Calculated properties

Ag7 Au1 Cu1 Sn2 (Cm) / SG4 (remark: doubtful: it includes the strain energy of another functional's geometry) / energy of mixing from Au8CuSn2 and Ag8CuSn2 in the C2/m structure -10.33 meV/atom